Simulation summary

* TbNi3As2 [C2/m]: r2SCAN volume per atom 14.7 Å³ per atom
* CuAu-I ordered In₀.₅Ga₀.₅As: r2SCAN enthalpy of formation -0.40 eV atom⁻¹
* NbV2C [Cmcm]: r2SCAN elongation of the equilibrium morphology 1.01, Wulff shape flatness 1.106, percentage of total facet area from the dominant form in the equilibrium morphology 18 %, surface energy weighted by Wulff facet area fractions 3.03 J/m^2, ΔE_f (5 nm particle) -0.144 eV atom⁻¹, degree of sphericity of the equilibrium crystal habit 0.97
* CaAl₂ [No. 74]: r2SCAN incompressibility 55 GPa [lab value: CaAl2 (Fd-3m): bulk modulus 47 GPa]
* CsUVO₆ [No. 14]: r2SCAN+rVV10 energy of the self-trapped electron level below the conduction band edge 1.22 eV, self-trapping energy E_ST for electrons 0.48 eV
* Ta₆Nb₅Rh [No. 71]: r2SCAN elongation of the equilibrium morphology 1.01, Wulff shape flatness 1, surface energy weighted by Wulff facet area fractions 2.55 J/m^2, ΔE_f (5 nm particle) 0.232 eV atom⁻¹, degree of sphericity of the equilibrium crystal habit 0.95
* Cu₃AuIn₄Te₈ [No. 1]: r2SCAN+rVV10 rigidity modulus 20 GPa, modulus of elasticity 53 GPa
* Al7C3N3 [P63mc]: r2SCAN magnetic moment per atom 0.00 Bohr magnetons per atom
* antiperovskite MgCo₃C: r2SCAN magnetic moment per atom 0.00 Bohr magnetons per atom
* Sr2MgWO6 [I4/m]: an optimally tuned hybrid (PBE-based) tuned short-range Hartree–Fock exchange fraction 24.5 %, Wannier function spread (tuning orbital) 1.24 Å²
* ordered Cu₂Mg₀.₁₂₅Zn₀.₈₇₅GeS₄ [No. 111]: r2SCANh calculated band-gap energy (incl. SOC) 1.54 eV, calculated density 4.33 g/cm3, ΔE vs. competing phases 3 meV atom⁻¹
* Ag₃CdSbSi₂Se₅ [No. 1], spin-paired calculation: r2SCAN+rVV10 volume per atom 25.7 Å³ per atom
* D-type Er₂Si₂O₇: r2SCAN enthalpy of formation -3.54 eV atom⁻¹
* CaAs₂O₆ [No. 162]: r2SCAN+rVV10 enthalpy of formation -2.00 eV atom⁻¹
* BaPbTi₂O₆ [No. 107]: r2SCAN calculated density 6.84 g/cm3, ΔE vs. competing phases 5 meV atom⁻¹, cohesive energy per atom 6.10 eV atom⁻¹
* V₄SiC₂ [No. 63], Ru at infinite dilution: r2SCAN solution energy of Ru 0.41 eV, E_sol(Ru) at the solubility limit 1.23 eV, change in crystal volume on incorporating a single ruthenium impurity 3.0 Å^3
* Y₂Hf₂N₃ [No. 166]: r2SCAN, for its lowest face surface energy 1.32 J/m^2, WF 2.86 eV
* CaSnO3 [R-3]: derived from HSE06, and from the study of doping limits (r2SCAN, against HSE06's band edges) energy span from the hole-doping limit to the electron-doping limit 2.99 eV
* TiS₂ [No. 166]: HSE06 with spin-orbit coupling calculated band gap E_g 0.61 eV [lab value: TiS2 (C6, P-3m1): optical gap 0.7 eV (298 K, Ti1+xS2, x near 0)]
* URh2Sn [I4/mmm]: r2SCAN calculated density 12.47 g/cm3, ΔE vs. competing phases 107 meV atom⁻¹, cohesive energy per atom 5.47 eV atom⁻¹, DOS at E_F 1.06 per eV per atom
* stannite-type Cu₂CdSnTe₄: a search for surface states (r2SCAN) (remark: a narrow gap among heavy atoms, without spin-orbit coupling) calculated total in-gap energy width of surface states 0.00 eV, calculated in-gap extent of occupied surface states above the bulk VBM 0.00 eV, calculated energy depth to which empty surface states extend into the bandgap 0.00 eV
* HfTi₅N₆ [No. 12], (131)-oriented surface: r2SCAN surface energy σ 1.50 J/m^2
* Ti2VO5 [C2/c], neutral V vacancy, V-rich: r2SCAN+U formation energy E_f 2.48 eV
* MgSeO₄ [No. 63], start: r²SCAN: GW (G0W0 from r2SCAN) calculated band gap E_g 7.05 eV
* Ga4GeAs2S [I-42m], (211) surface: r2SCAN+rVV10 surface energy σ 0.91 J/m^2
* Ca3In2Ge3 [Pnma]: r2SCAN magnetic moment per atom 0.00 Bohr magnetons per atom
* Y₂Al₃ [No. 43]: r2SCAN enthalpy of formation -0.50 eV atom⁻¹
* KB6 [Pm-3m], (310) surface: r2SCAN surface energy σ 1.57 J/m^2
* Ag₂GaTe₃ [No. 9]: r2SCAN rigidity modulus 10 GPa, modulus of elasticity 27 GPa
* Ca₂NbO₄ [No. 55], (101)-oriented surface: r2SCAN surface energy σ 0.96 J/m^2
* CaHfRh₄Si₄ [No. 123]: r2SCAN rigidity modulus 92 GPa, modulus of elasticity 232 GPa
* Tb2NiRh2 [Cmce], (010) surface, no spin: r2SCAN surface energy σ 1.62 J/m^2